Computed values

Within HSE06, a vacancy of O in HfZrO4 [Pc] (an ordered alloy, in its lowest form at each charge) (remark: not checked against measurements) is found to have a relaxation volume in charge state +2 with the Fermi level at the valence band maximum of 1.1 Å3, a relaxation volume for q = +2, EF at the CBM of 4.6 Å3, a strain derivative of the defect formation energy, dE_f/dε, for biaxial tension in the (001) plane, q = +2, EF at the VBM of 18 meV/% and a strain derivative of the defect formation energy under uniaxial tension along [100], charge state +2, Fermi level at the VBM of -15 meV/%.
Fe on Cu's site in theta-CuAl2 [I4/mcm] was studied in r2SCAN (remark: not checked against measurements), where its Ω_rel equals -1.7 Å3, its site-projected magnetic moment at the solute, μ_solute equals 1.4 μ_B, its change in total magnetic moment due to the defect equals 1.6 μ_B, its rate of change of formation energy with (001) in-plane biaxial tensile strain equals -13 meV/% and its ∂E_form/∂ε for [100] uniaxial loading with free lateral relaxation, tensile strain positive equals -4 meV/%.
Within r2SCAN, Sn on In's site next to a vacancy of In in zinc-blende InP [F-43m] (in the lowest form on its migration path) (remark: this method missed its lab check) is found to have a relaxation volume in charge state -2 with the Fermi level at the valence band maximum of -21.8 Å3 and a relaxation volume for q = -2, EF at the CBM of -49.2 Å3.
The point defect C(N) in sinoite (Si2N2O) (most favourable atomic arrangement for each defect charge) was studied in DD-r2SCAN (remark: not checked against measurements), where its relaxation volume in charge state -1 with the Fermi level at the valence band maximum equals 7.3 Å3, its relaxation volume for q = -1, EF at the CBM equals -2.8 Å3, its strain derivative of the defect formation energy, dE_f/dε, for biaxial tension in the (001) plane, q = -1, EF at the VBM equals -100 meV/% and its strain derivative of the defect formation energy under uniaxial tension along [100], charge state -1, Fermi level at the VBM equals -36 meV/%.
Within RPBE, O(i) diffusion in Co [Fm-3m, No. 225] (ferromagnetic, highest transition state on the 3D diffusion path, O with 4 Co neighbors) (remark: rough, from a coarse k-mesh) is found to have an Ω_rel of 11.6 Å3.
The point defect Al(i) in zinc-blende GaAs [F-43m, No. 216] (minimum-energy geometry along the jump path) was studied in r2SCAN (remark: a rival form or path lies close; this method missed its lab check), where its relaxation volume in charge state +1 with the Fermi level at the valence band maximum equals 20.5 Å3 and its relaxation volume for q = +1, EF at the CBM equals 38.3 Å3.
The point defect Re(Ga) in monoclinic Ga2O3 (most favourable atomic arrangement for each defect charge) was studied in HSE06 (remark: not checked against measurements), where its relaxation volume in charge state +1 with the Fermi level at the valence band maximum equals 4.6 Å3 and its relaxation volume for q = +1, EF at the CBM equals 12.0 Å3.
Within RPBE, vanadium replacing Ta in rock-salt TaC (remark: not checked against measurements) is found to have an Ω_rel of -3.3 Å3, a site-projected magnetic moment at the solute, μ_solute of 0.4 μ_B, a change in total magnetic moment due to the defect of 0.4 μ_B, a rate of change of formation energy with (001) in-plane biaxial tensile strain of 106 meV/% and a ∂E_form/∂ε for [100] uniaxial loading with free lateral relaxation, tensile strain positive of 45 meV/%.
Within HSE06, the point defect Nb(Si) in diamond cubic Si (most favourable atomic arrangement for each defect charge) is found to have a defect relaxation volume for q = 0 of 10.2 Å3, a min. slope of formation energy vs. (001) biaxial tensile strain across orientational variants of the defect, charge 0 of -96 meV/%, a maximum dE_f/dε over defect orientations for biaxial tensile strain in the (001) plane, charge state 0 of -42 meV/%, a strain derivative of the defect formation energy for uniaxial stress along [110] (tensile strain positive), charge state 0, minimum over defect orientations of -45 meV/% and a strain derivative of the defect formation energy for uniaxial stress along [110] (tensile strain positive), charge state 0, maximum over defect orientations of -20 meV/%.
Within DD-r2SCAN, the point defect C(i) in diamond-cubic Ge (most favourable atomic arrangement for each defect charge) is found to have a relaxation volume in charge state +1 with the Fermi level at the valence band maximum of 14.8 Å3, a relaxation volume for q = +1, EF at the CBM of 22.5 Å3, a lower bound over defect orientations of the formation energy change per unit tensile biaxial strain in the (001) plane, charge +1, Fermi level at VBM of -158 meV/%, a max. slope of formation energy vs. (001) biaxial tensile strain across orientational variants of the defect, q = +1, EF = VBM of 49 meV/%, a strain sensitivity of the defect formation energy under [110] uniaxial tensile stress, signed minimum over orientations (q = +1, Fermi level at VBM) of -77 meV/% and a maximum strain derivative of the defect formation energy over orientations, uniaxial tension along [110], charge state +1, Fermi level at the VBM of 74 meV/%.
Within r2SCAN, the Ru vacancy at the antiphase boundary on (112) in RuAl [Pm-3m, No. 221] (1/2[11-1] translation, with the structure then moved off ideal parallel to the fault plane) is found to have a relaxation volume far from the fault of -1.7 Å3.
The point defect W(Hf) in o-HfO2 [Pca21, No. 29] (most favourable atomic arrangement for each defect charge) was studied in DD-r2SCAN (remark: not checked against measurements), where its relaxation volume in charge state +1 with the Fermi level at the valence band maximum equals -4.5 Å3 and its relaxation volume for q = +1, EF at the CBM equals -2.7 Å3.